First-principles data

With r2SCAN, we obtain for YMg8Zn4 (space group I4/mmm) a V/N of 19.7 A^3/atom.
With r2SCAN, we obtain for Y2PtIn3 (space group Pmm2) a V/N of 24.0 A^3/atom.
With r2SCAN, we obtain for Sr2NiCuGa2 (space group Ibam) a V/N of 23.3 A^3/atom.
With r²SCAN+U, we obtain for Sr6Ca2CuCo7O24 (space group P1) a V/N of 11.1 A^3/atom.
Calculations on FrLiCmO3 (space group Cmcm) with r2SCAN yield a V/N of 17.8 A^3/atom.
Calculations on Pb2FeO5 (space group Cmcm) with r²SCAN+U yield a V/N of 14.9 A^3/atom.
With r²SCAN+rVV10, we obtain for Rb2CuHgCl6 (space group I4/mmm) a V/N of 26.7 A^3/atom.
With r2SCAN, we obtain for Hf2Pt3Cu (space group P4mm) a V/N of 16.7 A^3/atom.
Calculations on Rb3ScPu2Te6 (space group C2/m) with r²SCAN+rVV10 yield a V/N of 37.0 A^3/atom.
Calculations on Zn2TeF8 (space group C2/m) with r2SCAN yield a V/N of 13.1 A^3/atom.
Calculations on NiZnBi (space group P2_1/m) with r2SCAN yield a V/N of 18.1 A^3/atom.
With r2SCAN, we obtain for Sc2HfRh (space group Cmcm) a V/N of 20.8 A^3/atom.
With r²SCAN+rVV10, we obtain for RbCeHgSe3 (space group Cmcm) a V/N of 30.8 A^3/atom.
With r2SCAN, we obtain for HfNb2Sb (space group Cmcm) a V/N of 20.1 A^3/atom.
Calculations on CuMn(SeO4)2 (space group C2/m) with r²SCAN+U yield a V/N of 12.3 A^3/atom.
With r²SCAN+rVV10, we obtain for Ba8Bi5Br (space group I-4) a V/N of 42.0 A^3/atom.
With r2SCAN, we obtain for ordered TlCuSe0.5S1.5 (space group C2) a V/N of 23.1 A^3/atom.
With r2SCAN, we obtain for Pd2InSn (space group Imma) a V/N of 18.7 A^3/atom.
With r2SCAN, we obtain for Y2Mn12GaGe11 (space group P6mm) a V/N of 14.7 A^3/atom.
Calculations on ordered SrIn0.5Al3.5 (space group P-4m2) with r2SCAN yield a V/N of 23.0 A^3/atom.
Calculations on Co2MnS4 (space group P4122) with r2SCAN yield a V/N of 16.0 A^3/atom.
Calculations on CeCrS3 (space group Pnma) with r2SCAN yield a V/N of 19.4 A^3/atom.
With r2SCAN, we obtain for MnPd2Ag (space group P4/mmm) a V/N of 15.4 A^3/atom.
With r²SCAN+rVV10, we obtain for PtGa2Cl8 (space group C2/m) a V/N of 26.5 A^3/atom.